Simulation summary

near-interface In vacancy at Al2O3 on cation-terminated In0.5Ga0.5As(001), 6.4 Å into the In0.5Ga0.5As from interface 2, the lower cation-terminated (001) face of In0.5Ga0.5As against Al2O3, at a site bonded to 4 As by hybrid DFT (HSE06) (remark: one site in one model; shallow levels aren't counted; the defect moves or rebonds away from this site) => equilibrium trap charge state with the Fermi level at Ev of In0.5Ga0.5As 3 e, charge state with the lowest formation energy for EF at the CBM of In0.5Ga0.5As -2 e
V_As–H complex near the pseudomorphic In0.5Ga0.5As/InP(001) interface, distance from interface 1 into the In0.5Ga0.5As: 0.8 Å by TASK (remark: one site in one model; shallow levels aren't counted) => equilibrium trap charge state with the Fermi level at Ev of In0.5Ga0.5As 0.00 e, charge state with the lowest formation energy for EF at the CBM of In0.5Ga0.5As -1 e